Calculations on GaBNSb (P3m1) with rev-vdW-DF2 yield a cell volume per atom of 15.6 Å3/atom.

Calculations on HfTi3N2 (P4mm) (+2.25% uniaxial strain along [001]) with DFT-r2SCAN yield a cell volume per atom of 13.2 Å3/atom.

Calculations on Pd3In7 (Im-3m) with DFT-PBEsol yield a cell volume per atom of 21.0 Å3/atom.

With PET-MAD-S 1.6 (machine-learned potential), we obtain for Ta5Ag3 (Cmm2) a cell volume per atom of 17.7 Å3/atom.

Calculations on InBiSe2 (R3m) with rVV10 yield a cell volume per atom of 30.6 Å3/atom.

With PET-OMat-S (machine-learned potential), we obtain for V4Nb5 (I4/mmm) a cell volume per atom of 16.2 Å3/atom.

Calculations on Zr2Al3 (Cmcm) with DFT-PBEsol yield a cell volume per atom of 18.3 Å3/atom.

Calculations on Sr2PtNi3 (R-3m) with MACE-MPA-0 (machine-learned potential) yield a cell volume per atom of 18.0 Å3/atom.

Calculations on Fe14AlGe (Cmmm) with DFT-HSE06 (remark: doubtful) yield a cell volume per atom of 12.6 Å3/atom.

Calculations on InGaBi2 (P-4m2) with DFT-r2SCAN yield a cell volume per atom of 35.3 Å3/atom.

Calculations on Hf2MnRh (P4/mmm) with rSCAN yield a cell volume per atom of 16.3 Å3/atom.

Calculations on Zr4N3 (Cmmm) (-2.4% biaxial strain in the (001) plane) with DFT-r2SCAN yield a cell volume per atom of 13.4 Å3/atom.

With DFT-PBEsol, we obtain for TaNb3P4 (P2_1/m) (at 3 GPa) a cell volume per atom of 15.7 Å3/atom.

Calculations on B3 BeS (-2% biaxial strain in the (001) plane) with DFT-HSE06 yield a cell volume per atom of 13.9 Å3/atom.

With PET-OMat-S (machine-learned potential), we obtain for Zr3Fe2Au (P4/mmm) a cell volume per atom of 17.4 Å3/atom.

Calculations on HgLi2AcBi2 (P-3m1) with SevenNet-0 (machine-learned potential) yield a cell volume per atom of 27.9 Å3/atom.